We ran SevenNet-l3i5 (machine-learned potential) on MgHgZnSe3 (magnesium mercury zinc selenide) in No. 156 (remark: without LO-TO splitting) and found that its highest optical phonon frequency at Γ is 212 cm⁻¹.
We ran DFT-r2SCAN on CuFeGe2O6 in No. 21 and found that its largest single-site spin moment (m_max) is 3.980 μ_B.
When SnGe2C in No. 187 is calculated with PET-OMAD-S (machine-learned potential), the G_VRH is 53.52 GPa, the VRH Young's modulus is 133.4 GPa, the C11 is 158.7 GPa, the C12 is 59.24 GPa, the C13 is 36.41 GPa and the C33 is 210.3 GPa.
We ran DFT-PBEsol on alumotantite (aluminum orthotantalate) (-1.6% biaxial strain in the (010) plane) (remark: without LO-TO splitting) and found that its highest optical phonon frequency at Γ is 875 cm⁻¹.
When ScPtSb (scandium platinum antimonide) in No. 216 (on the lattice of ScNiSb) is calculated with DFT-PBEsol, the Hill-averaged Poisson ratio is 0.350, the longitudinal sound speed in the polycrystalline material is 5.455 km s⁻¹, the polycrystalline shear wave velocity is 2.618 km s⁻¹ and the elastic-constant Debye temperature TD is 332.9 K.
When Sc2InGaO6 (scandium indium gallium oxide) in No. 146 is calculated with rSCAN (remark: doubtful: it includes the strain energy of another functional's geometry), the formation energy is -2.88 eV per atom.
We ran DFT-r2SCAN on HgMg3S2Se2 in No. 25 and found that its average electron effective mass is 0.23 m_0.
When SnHf2SiO8 in No. 3 is calculated with MS2, the theoretical bandgap is 4.14 eV.
We ran DFT-PBEsol on Co4GaGe3 (cobalt gallium germanide) in No. 146 and found that its magnetization M is 0.12 μB per atom.
We ran SevenNet-l3i5 (machine-learned potential) on La3ScO6 (lanthanum scandium oxide) in No. 146 and found that its G_VRH is 44.36 GPa, its VRH Young's modulus is 117.3 GPa, its C11 is 212.1 GPa, its C12 is 114.9 GPa, its C13 is 71.23 GPa and its C33 is 118.6 GPa.
When titanium orthosilicate (TiSiO4) in No. 216 (at 6 GPa) is calculated with PBE0, the theoretical bandgap is 6.84 eV.
We ran PET-OMat-S (machine-learned potential) on Sc6Cr2CN in No. 225 and found that its G_VRH is 50.39 GPa, its VRH Young's modulus is 129.9 GPa, its C11 is 170.8 GPa, its C12 is 68.62 GPa and its C44 is 49.92 GPa.
We ran DFT-PBEsol on BaTiNi2Sb2 (barium titanium nickel antimonide) in No. 160 (-1% uniaxial strain along [0001]) and found that its N(E) within ~0.2 eV of EF is 0.398 states/eV per atom, its energy relative to the unstrained structure is 0.640 meV/atom and its stress along the uniaxial loading direction (positive for tension) is -0.788 GPa.
When Ga3AlP3As in No. 160 (+2% biaxial strain in the (0001) plane) is calculated with PET-OMAD-S+D3(BJ) (machine-learned potential), the mean atomic volume is 20.8 Å³ per atom.
We ran DFT-PBEsol on Ge3Si in P-6m2 (+3% uniaxial strain along [0001]) and found that its energy relative to the unstrained structure is 8.929 meV/atom and its stress along the uniaxial loading direction (positive for tension) is 4.238 GPa.
When ZrAl in P4/mmm (+1.6% uniaxial strain along [001]) is calculated with DFT-PBEsol, the mean atomic volume is 18.8 Å³ per atom.